First-principles data

A C atom (bonded to 2 H and 2 C; one of 2 alike) of intact adsorbed BuNH2 on Mo(110) with half a monolayer of O adsorbed at three-fold hollows in a (2×1) pattern (coverage 0.89 per nm²) was studied in r²SCAN ΔSCF on r²SCAN+rVV10 geometries (remark: not checked against measurements), where its initial-state part of the C 1s shift (relative to C bonded to 2 H and 2 C in gaseous BuNH2, 1.52 and 1.52 Å from its heavy neighbours, after adding the adsorbate-free surface's work function) equals 1.12 eV. An O atom (bonded to 1 In, 1 Ga and 2 Zn; 2.74 Å from the defect) at interstitial H (charge -1; as H on metal; nearest metals Zn at 1.7 Å, Zn at 1.8 Å, In at 2.2 Å, Zn at 2.5 Å and In at 3.2 Å) in amorphous-phase InGaZnO4 was studied in DFT (r2SCAN) (remark: not checked against measurements; a learned potential made the glass; usually not the lowest form at this charge; without the cell's charged background, about 0.2 eV higher per unit of positive charge; with the core hole its sign may differ), where its O 1s binding energy shift in the initial-state approximation, relative to the O mean in the pristine film equals 0.74 eV and its O 1s binding energy shift without final-state effects, relative to the same atom in the absence of the defect equals 0.03 eV. Within harmonic transition-state theory on RPBE//rev-vdW-DF2, the reaction Ru(CH2CHCH2)* + O* → Ru* + CH2CHCH2O* on Ru(0001) (remark: the saddle is only one stage's, and another may be higher; DFT didn't follow the whole path) is found to have a 200 °C forward rate constant per site at unit coverages, log10(k/s⁻¹) of -12.9, a 300 °C forward rate constant per site at unit coverages, log10(k/s⁻¹) of -8.5, a 400 °C forward rate constant per site at unit coverages, log10(k/s⁻¹) of -5.4 and a log10(k_rev/s⁻¹) at 300 °C, per site at unit coverages of 4.6. Within hybrid DFT (HSE06), wz-AlN with a cation-site Cr concentration of 4.17% (stress-free, one quasi-random Al46Cr2N48 cell, single domain) (remark: not checked against measurements) is found to have a C11 of 375 GPa, a C12 of 165 GPa, a C13 of 116 GPa, a C33 of 356 GPa and a C44 of 119 GPa. Within transition-state theory on rev-vdW-DF2//r²SCAN+rVV10, the reaction O-H* + MoO2Cl2 → O-MoO2Cl* + HCl at a full inhibitor layer of butanal (bound by butanal + H* → C4H9O*; 3.0 per nm²) on hydroxylated m-ZrO2(-111) with 4.5 × 10¹⁴ bridging OH/cm² (1.33 nm² cell, gas at 10 Pa) (remark: not checked against measurements; a lower path may exist; from a constrained structure, not a true saddle; the top may be a constrained point on the way into the layer; with estimated vibrations) is found to have a common logarithm of the forward reaction rate coefficient (per second, from the adsorbed state) at 400 °C of 6.6. a free-standing (100) slab of tetragonal (P42/nmc) HfO2 with 8 cation layers (indexed on a 3.6 × 3.6 × 5.2 Å cell, with 1 × (O added as a peroxide) on each face per 37 Å² cell) was studied in one-shot HSE06 on r²SCAN+rVV10 orbitals and geometries (remark: not checked against measurements; it may have no barrier to the lower form; only metastable; the k-mesh can miss a band edge), where its E_vac − E_VBM averaged over both surfaces equals 7.25 eV, its electron affinity χ (two-surface average) equals 1.89 eV and its theoretical band gap E_g (counting any surface states) equals 5.36 eV. Ga-doped anatase TiO2 with 4 Ga substituting for Ti and 2 oxygen vacancies per 8 formula units (lowest arrangement found, stress-free, space group P1, the ideal anatase cell's axes a ≤ b) was studied in DFT-LDA (remark: the same calculation in r2SCAN+rVV10 missed its lab check; the anatase cell is probably only metastable; the anatase cell is partly reconstructed), where its a-axis soft-mode frequency equals 261 cm^-1, its polar soft-mode frequency ω_SM along b equals 295 cm^-1, its frequency of the soft mode polarized along c equals 235 cm^-1, its proportion of the ionic dielectric response along a arising from the soft phonon equals 0.18, its proportion of the ionic dielectric response along b arising from the soft phonon equals 0.10 and its proportion of the ionic dielectric response along c arising from the soft phonon equals 0.14. Within hybrid DFT (HSE06), an O vacancy near the interface of amorphous HfO2 on amorphous InGaZn4O7 (4.0 Å into the amorphous InGaZn4O7 from interface 2, at a site bonded to 1 Ga + 2 Zn) (remark: one site in one model) is found to have a net spin moment, q = 0 of 0.00 μB and a shortest interatomic distance across the vacant site, Ga-Zn, for charge state q = 0 of 2.60 Å. An In atom (neighbours O at 2.07, 2.15, 2.18, 2.19 and 2.27 Å; nearest metal In at 3.15 Å; 2.11 Å from the defect) at an O vacancy (charge +1; the missing O was bonded to 2 In and 1 Ga; nearest metals In at 2.0 Å, In at 2.1 Å, Ga at 2.8 Å, Zn at 3.7 Å and Ga at 3.8 Å) in amorphous indium gallium zinc oxide with an atomic ratio of In:Ga:Zn = 2:1:1 was studied in HSE06 on r²SCAN geometries (remark: not checked against measurements; a learned potential made the glass; this method's Ga and In couplings were 30 to 70% too small in two measured radicals; the isotropic part lacks core polarization; this form is never the stable one in HSE06), where its isotropic hyperfine constant A_iso of ¹¹⁵In equals 528 MHz, its smallest-magnitude eigenvalue of the In-115 hyperfine matrix equals 503 MHz, its intermediate-magnitude principal value of the ¹¹⁵In hyperfine tensor equals 503 MHz and its principal hyperfine parameter A_ii of ¹¹⁵In (largest in magnitude) equals 577 MHz. Within r²SCAN-D4//PBE0-D3(BJ), the gas-phase reaction SiMe3(NHSiMe3) + HF → SiMe2F(NHSiMe3) + CH4 is found to have a heat of reaction at 298 K (ΔH, negative if exothermic) of -166.8 kJ/mol. Within PBEsol with a finer k-mesh on r²SCAN+rVV10 geometries, the Al(111)/wz-Al0.67Sc0.33N(0001)/Al(111) heterostructure under short-circuit conditions (8 cation planes thick, ordered alloy with zigzag chains of the rarer cation, fcc Al strained to fit the film, abrupt single-domain model, with 1/3 F added for each outermost cation at its top interface, at the top electrode) (remark: the same calculation in r2SCAN+rVV10 missed its lab check; an electrode reconstructed; includes any change in the interface's bonding) is found to have an n-type Schottky barrier for P away from the electrode relative to P toward it of 0.88 eV. Within r²SCAN-D4//ωB97X-D3(BJ), dissociative ionization of gaseous CH3CHF2 to CHF2⁺ + CH3 + 2e⁻ by electron impact (parent molecule: 1,1-difluoroethane) is found to have a thermochemical threshold at 0 K of 12.59 eV. Within ωB97M-V/C-PCM//B3LYP-D4, Si-N bond breaking by H2O, with assistance from H3PO4, in the water-solvated Si(NH2)3-NHSi(CH3)3 cluster model of SiCN (3 further explicit waters, etchant at 1 mol/L, associative path) (remark: this method missed its lab check) is found to have a free energy of the pre-reaction complex with respect to the isolated reactants at 25 °C of 2.8 kJ/mol, a Gibbs free energy of the first transition state (Si-O bond formation) relative to the separated reactants at 25 °C of 15.6 kJ/mol, a relative Gibbs energy of intermediate 1 (adduct, 25 °C, separated reactants = 0) of 15.3 kJ/mol, a relative Gibbs energy of TS2 (2 H transfers, 25 °C, separated reactants = 0) of 26.0 kJ/mol, a G(INT2, adduct) − G(separated reactants) at 25 °C of -43.8 kJ/mol and a Gibbs free energy of the third intermediate (adduct) relative to the separated reactants at 25 °C of -31.1 kJ/mol. Within ωB97M-V/SMD//B3LYP-D4 with 12 explicit outer waters plus a DLPNO-CCSD(T) correction found without them, the reaction [AsO2(OH)2]⁻ + H4SiO4 ⇌ [AsO2(H3SiO4)(OH)]⁻ + H2O in aqueous solution (ligand, in any protonation state: silicate) (remark: not checked against measurements, and ωB97M-V/SMD's mean absolute error on binding constants is 1.8 log units) is found to have a common logarithm of the reaction equilibrium constant at 25 °C of -2.1. Within r²SCAN + Boltzmann transport with electron-phonon scattering, B2 ZrOs (remark: this method missed its lab check on Hall coefficients for a constant mean free path) is found to have an ordinary R_H (295 K, B → 0) of 12.1 ×10⁻¹⁰ m³/C and a 295 K carrier Hall mobility (phonon scattering only) of 300 cm²/Vs. tetragonal zirconium trialuminide (Al3Zr) (space group I4/mmm) (0.2 at.% excess Zr, D023 structure) was studied in PBEsol + dilute-defect thermodynamics (remark: the same calculation in r2SCAN missed its lab check on diffusion in compounds), where its E_a,eff for V_Al-mediated diffusion along [001] at 300 °C (formation + migration) equals 2.36 eV.